Simulation summary

compound & symmetry & method & result \\
\hline
Th$_{2}$CmO$_{6}$ & P$\bar{3}$m1 & r2SCAN & mean Bader atomic volume of thorium 17.0 Å3; average QTAIM atomic volume of Cm 15.3 Å3; mean Bader atomic volume of oxygen 13.1 Å3 \\
AmIrIn & P-62m & r2SCAN & mean Bader atomic volume of americium 20.9 Å3; mean Bader atomic volume of iridium 25.6 Å3; mean Bader atomic volume of indium 19.3 Å3 \\
Sr$_{2}$Rh$_{5}$Ga$_{4}$ & Fmmm & r2SCAN & mean Bader atomic volume of strontium 18.7 Å3; mean Bader atomic volume of rhodium 21.8 Å3; mean Bader atomic volume of gallium 15.5 Å3 \\
HfIrAuZn & I$\bar{4}$m2 & r2SCAN & mean Bader atomic volume of hafnium 12.3 Å3; mean Bader atomic volume of iridium 20.8 Å3; mean Bader atomic volume of gold 19.5 Å3; mean Bader atomic volume of zinc 12.1 Å3 \\
YPd$_{4}$As$_{2}$ & P4$_{2}$/mnm & r2SCAN & mean Bader atomic volume of yttrium 15.7 Å3; mean Bader atomic volume of palladium 16.9 Å3; mean Bader atomic volume of arsenic 18.2 Å3 \\
ordered Cs$_{2}$Rb$_{0.5}$Na$_{0.5}$As & P$\bar{6}$m2 & r2SCAN+rVV10 & mean Bader atomic volume of cesium 42.3 Å3; mean Bader atomic volume of rubidium 30.9 Å3; mean Bader atomic volume of sodium 15.8 Å3; mean Bader atomic volume of arsenic 58.5 Å3 \\
C$_{6}$H$_{2}$Cl$_{4}$ & P2$_{1}$/c & r2SCAN+rVV10 & mean Bader atomic volume of carbon 9.5 Å3; mean Bader atomic volume of hydrogen 5.5 Å3; mean Bader atomic volume of chlorine 28.2 Å3 \\
NaAsF$_{6}$ (sodium hexafluoroarsenate) & Fm$\bar{3}$m & r2SCAN & mean Bader atomic volume of sodium 8.3 Å3; mean Bader atomic volume of arsenic 5.0 Å3; mean Bader atomic volume of fluorine 16.2 Å3 \\
ordered YNi$_{2}$Ge$_{0.5}$Si$_{1.5}$ & P$\bar{4}$m2 & r2SCAN & mean Bader atomic volume of yttrium 14.3 Å3; mean Bader atomic volume of nickel 14.6 Å3; mean Bader atomic volume of germanium 15.9 Å3; mean Bader atomic volume of silicon 15.5 Å3 \\
C$_{16}$H$_{14}$CoN$_{8}$ & P2$_{1}$/c & r2SCAN+rVV10 & mean Bader atomic volume of cobalt 8.9 Å3; mean Bader atomic volume of carbon 9.8 Å3; mean Bader atomic volume of nitrogen 17.5 Å3; mean Bader atomic volume of hydrogen 6.7 Å3 \\
Li$_{4}$Cr$_{3}$V$_{3}$O$_{12}$ & P$\bar{1}$ & r2SCAN+U & mean Bader atomic volume of lithium 3.0 Å3; mean Bader atomic volume of chromium 7.5 Å3; mean Bader atomic volume of vanadium 7.0 Å3; mean Bader atomic volume of oxygen 12.9 Å3 \\
Ta$_{3}$PoI$_{7}$ & P3m1 & r2SCAN+rVV10 & mean Bader atomic volume of tantalum 16.2 Å3; mean Bader atomic volume of polonium 36.2 Å3; mean Bader atomic volume of iodine 39.1 Å3 \\